First-principles data

r2SCAN+rVV10 run on monoclinic strontium nickel antimonide Sr2NiSb2 (C2/m, monoclinic) finished: enthalpy of formation = -0.9 eV/atom
r²SCAN run on rhombohedral CsZr2(AsO4)3 (R-3c, rhombohedral) finished: modulus of the zirconium nuclear quadrupole coupling e²Qq/h = 11.3 MHz, frequency of the uppermost Zr NQR line = 3.40 MHz, electric field gradient Vzz at As = -1.93 ×10²¹ V/m², η of the EFG at As = 0.20, modulus of the arsenic nuclear quadrupole coupling e²Qq/h = 14.5 MHz, frequency of the uppermost As NQR line = 7.29 MHz
r2SCAN+rVV10 run on monoclinic C4H10Cl2NOP (P21/c, monoclinic) finished: n(O 2p) per atom summed over filled states = 4.9, normalized first moment of the occupied O 2p projected density of states about the VBM = -2.66 eV, n(N 2p) per atom summed over filled states = 4.2, normalized first moment of the occupied N 2p projected density of states about the VBM = -4.11 eV, n(Cl 3p) per atom summed over filled states = 5.3, normalized first moment of the occupied Cl 3p projected density of states about the VBM = -2.78 eV
r2SCAN+rVV10 run on monoclinic Tl4OSe (P21/m, monoclinic) finished: n(Se 4p) per atom summed over filled states = 4.5, normalized first moment of the occupied Se 4p projected density of states about the VBM = -2.28 eV